According to BEEF-vdW + harmonic transition-state theory on rescaled rev-vdW-DF2 geometries and vibrations, diffusion of N toward the bulk at the Ni/Si-terminated NiSi(010) surface (b<a<c axes, the most weakly bound of 6 adsorbed N atoms per cell (10.4 atoms/nm²), the others staying on the surface, from the minimum-energy site at the surface to the minimum-energy site in the 0–2.15 Å depth range) (remark: not checked against measurements; a lower route may have been missed; the saddle leads to a state with a displaced host atom) has a log₁₀ rate constant (s⁻¹) at 200 °C of -2.6, a log₁₀ rate constant (s⁻¹) at 300 °C of 0.1 and a log₁₀ rate constant (s⁻¹) at 400 °C of 2.1. According to HISS, S on C's site next to a vacancy of C in C (Fd-3m) (net spin 1 μB at charge -1 and 0 μB at charge -2) (remark: such barriers missed their lab check, and real ones can be far lower) has a classical e⁻ capture barrier (CCD curve crossing, q_initial = -1) of 1.35 eV and a Marcus-theory energy barrier to electron capture, initial charge -1 of 0.49 eV. At the DD-PBE0 on HSE06 geometries level, a defect pair of titanium incorporated on the magnesium sublattice and an interstitial hydrogen atom in MgO (charge q = -1, electron spin 1, symmetry ≈ C_3v) shows a N↑ − N↓ summed over all H atoms of 0.06 electrons, a N↑ − N↓ summed over all Mg atoms of 0.07 electrons, a N↑ − N↓ summed over all O atoms of 0.23 electrons and a N↑ − N↓ summed over all Ti atoms of 1.65 electrons. According to r²SCAN ΔSCF on r²SCAN+rVV10 geometries, a surface Hf atom (bonded to 5 O and N, and to O of the adsorbate; 1.2 Å below the adsorbate-free surface's top heavy atom) beside reacted CoCp(CO)2 (turned into C7H7CoNO2 (with NH2 from the slab, on Hf)) on aminated monoclinic HfO2(001) (bridging NH2: 3.8 nm⁻², bridging OH: 3.8 nm⁻²) (at a coverage of 0.95/nm²) (remark: its lab check passed, but had no case like this; the surface is metastable, as it has a lower form; other products may be lower; less sure, as electrons probably drifted into a level that the hole pulls down; less sure for a transition metal in a compound) has a Hf 4f7/2 relative binding energy (substrate line set to zero) of -0.14 eV and a Hf 4f7/2 core-level shift from the substrate line (final-state part only) of 0.09 eV. According to DD-PBE0 on HSE06 geometries, a defect pair of tin incorporated on the silicon sublattice and an interstitial copper atom in alpha-quartz SiO2 (charge 0, spin 1/2, about C1 symmetry, nucleus: O with 1 Si at 1.61 Å, 1 Cu at 2.05 Å and 1 Sn at 2.11 Å, 2.11 Å from the atom with the most spin) (remark: this charge is never the stable one) has a ¹⁷O hyperfine coupling (Axx + Ayy + Azz)/3 of -144 MHz, an A_dip(¹⁷O) (A∥ = A_iso + 2A_dip) of -25.2 MHz, a ¹⁷O quadrupolar coupling constant CQ of -2.97 MHz and a Voronoi spin population of the atom of 0.156 electrons. At the hybrid DFT (HSE06) level, H_i in a-In-Sn-Zn-O (In:Sn:Zn = 1:1:1) (remark: a learned potential made the glass; not checked against measurements; some of its traps are shallow in r2SCAN, and may ionise in a larger cell) shows a standard deviation σ across sites of the energy of H bound as O–H beside two trapped electrons with respect to hydridic H, both at charge -1 of 0.73 eV. At the HISS level, interstitial tellurium in CdTe (overall spin moment 0 μB when the defect charge is +2, 1 μB when it is +1) (remark: the same atoms are lower as another defect; such values missed their lab check) shows a vertical luminescence energy for conduction-band electron capture, initial defect charge +2 of 0.21 eV and a vertical excitation energy from the VBM to the defect level, initial charge state +2 of 1.64 eV. At the harmonic transition-state theory on rev-vdW-DF2 level, N(CH3)2 ligand loss from adsorbed Al(N(CH3)2)(acac) giving surface-bound Al(acac) and N(CH3)2 species on RuAl(110) (Al/Ru-terminated) (acac: acetylacetonate) (remark: this method missed its lab check on barriers) shows a log10(kf/s⁻¹) at 200 °C of 3.8, a log10(kf/s⁻¹) at 300 °C of 5.2, a log10(kf/s⁻¹) at 400 °C of 6.3 and a log10(k_rev/s⁻¹) at 300 °C, per site at unit coverages of 9.6. At the r²SCAN with HSE06 band edges level, bismuth incorporated on the aluminum sublattice in cubic Al8SbAs7 (F-43m) (ordered alloy, 16e Wyckoff site, 4-fold As coordination, average bond length 2.48 Å) (remark: spin-orbit coupling matters here, and is left out; a charge may not be stable) shows a trap level Et − Ev (2+/+) of 0.14 eV and a trap depth Ec − Et (2+/+) of 1.51 eV. At the rev-vdW-DF2 level, an ordered monolayer of the phosphonic acid C6H7O3P (R-PO(OH)2 → RPO3H* + ½ H2, R = phenyl) on unmodified ZrN (100) surface (surface density 3.82 molecules per nm², 2 in each cell) (remark: this kind of calculation missed its lab check; such changes were mostly too negative) shows a work function change upon coating of -0.02 eV. At the B3LYP-D4/C-PCM level, the second transition state in the aqueous oxidation of the Ge-H bond of Ge(SiH3)(OH)2-H (a cluster model of SiGe) by H2O2 (3 further explicit waters, etchant at 1 mol/L, multistep oxidation; at this point: H-O forms, Ge-H breaks and O-O breaks) shows an internuclear distance of the scissile Ge–H bond to the leaving group of 1.614 Å and an unsigned wavenumber of the imaginary mode of 699 cm⁻¹. According to LAK on r²SCAN geometries, an O atom (bonded to 2 Ga and 1 Zn at 1.82 to 1.94 Å) in amorphous In-Ga-Zn oxide (In:Ga:Zn = 1:3:6) (defect-free, quenched sample 8) (remark: such values missed their lab check; a learned potential made the glass) has a ¹⁷O C_Q of 3.95 MHz. At the DD-r²SCAN level, a defect pair of boron incorporated on the aluminum sublattice and a vacant nitrogen site in AlN (overall spin moment 0 μB when the defect charge is +3, 1 μB when it is +2) (remark: such values missed their lab check) shows a luminescence band width at 0 K for capture of an electron by the defect with charge +3 of 0.55 eV. At the r²SCAN+rVV10 on rescaled rev-vdW-DF2 geometries level, Rh substituting for one Co atom at a depth of 0.9 Å in Co/Si-terminated CoSi(100) (remark: the same calculation in rev-vdW-DF2 missed its lab check on pure metals; the slab may have a lower magnetic state) shows an E_seg (vs. equivalent site 4.3 Å deep, negative when this site is preferred) of -0.47 eV. According to r²SCAN-D4//ωB97X-D3(BJ), the reactant-side complex (gas-phase ligand exchange, InF3 + GeH4 → InHF2 + GeH3F) (spin-zero state) (remark: not checked against measurements) has a ΔH(298 K) relative to separated reactants of -36.0 kJ/mol. At the hybrid DFT (HSE06) level, Zn on Ti's site in anatase TiO2 (I41/amd) (net spin 1 μB at charge +1 and 0 μB at charge 0) (remark: the same atoms are lower as another defect) shows a configuration coordinate displacement ΔQ for the +1/0 transition of 2.63 amu^½ Å and a maximum atomic displacement between charge states +1 and 0 of 0.21 Å. At the DFT (r2SCAN) level, an In atom (bonded to 6 O; 3.59 Å from the defect) at an O vacancy (charge 0; the missing O was bonded to 1 In, 2 Ga and 1 Zn; nearest metals Ga at 1.8 Å, In at 1.8 Å, Zn at 2.5 Å, Ga at 2.5 Å and Ga at 3.5 Å) in amorphous In-Ga-Zn oxide (In:Ga:Zn = 3:2:1) (remark: such values missed their lab check, which had only other elements; a learned potential made the glass) shows a C_Q (e²qQ/h) of ¹¹⁵In of 138 MHz and an EFG asymmetry parameter η of 0.54. At the RPBE on rescaled r²SCAN geometries level, diffusion of interstitial carbon in hexagonal Os (P6_3/mmc) (remark: the same calculation in r2SCAN missed its lab check on diffusivities) shows a migration barrier for 3D diffusion without ZPE correction of 1.58 eV and a ZPE-corrected 3D migration barrier (ZPE from r2SCAN) of 1.57 eV. According to hybrid DFT (HSE06), O-site F in amorphous Ga-Zn mixed oxide ([Ga]:[Zn] = 1:5) (mean over 4 sites with 1 Ga + 2 Zn around the defect's anion) (remark: a learned potential made the glass; not checked against measurements; a lower hop is often missed; one hop doesn't show how mobile it is) has a lowest single-hop migration barrier of F, charge +1 of 1.29 eV. At the r²SCAN+rVV10 level, the band of the antisymmetric N-H stretch of weakly hydrogen-bonded NH2 bonded to Si (one mode per cell) at the reacting site after the step N-H* + SiMe3(NMe2) → N-SiMe3* + HNMe2 on NH2/NH-terminated amorphous Si3N4 (4.3 NH2/nm², 4.3 NH/nm²) (simulation cell of 1.2 nm²) (remark: such values missed their lab check in r2SCAN+rVV10; one small patch, and a learned potential made the glass; the product may have lower forms; rough for a hydrogen-bonded group) shows a Morse-corrected vibrational frequency of 3367 cm⁻¹. At the LC-ωPBE-D3(BJ)/SMD//B3LYP-D4 level, Hf-O bond breaking by H2SO4(aq) in HfO2 modeled as a Hf(OH)3-OHf(OH)3 cluster (3 more waters included explicitly, 1 mol dm⁻³ etchant with its components already associated, metal first takes up the new ligand) (remark: this method missed its lab check; includes the metal's uptake of water; the metal may hold too few waters; forms with a further bridge, which can be much lower, were left out) shows a ΔG of TS1 for Hf-O bond formation at 25 °C with respect to the separate reactants of -133.6 kJ/mol. At the optB88-vdW//rev-vdW-DF2 level, the surface reaction SiH3N(CH3)2_ad → SiH2N(CH3)2_ad + H_ad on Si-terminated WSi2(112) (tetragonal phase) in the presence of 14.5 coadsorbed F per nm² (A = 1.24 nm²) (remark: the same calculation in rev-vdW-DF2 missed its lab check on clean surfaces' barriers; the surface itself rearranges; the layer rearranges into a higher form than its reference, and a lower one may exist; the layer has a lower arrangement that the search missed; may include a further rebuilding of the surface) shows a forward activation barrier from the adsorbed reactant of 1.14 eV. At the r²SCAN with semicore states level, an O atom (bonded to 3 In and 1 Zn at 2.04 to 2.49 Å) in amorphous In-Zn oxide (In:Zn = 5:1) (defect-free, quenched sample 7) (remark: such values missed their lab check; a learned potential made the glass) shows a ¹⁷O C_Q of 3.17 MHz. At the DFT (r2SCAN) level, a defect pair of fluorine incorporated on the oxygen sublattice and silicon incorporated on the yttrium sublattice in cubic Y2O3 (Ia-3) (charge 0, C1 symmetry, local vibrational mode: the highest of 3) (remark: its lab check passed, but had no case like this) shows a ν_harm of 758 cm⁻¹, a harmonic LVM frequency ω with ³⁰Si instead of ²⁸Si as the defect Si atom of 749 cm⁻¹ and a harmonic wavenumber after ¹⁶O → ¹⁸O isotopic substitution of one oxygen atom 1.70 Å from the defect's silicon of 756 cm⁻¹.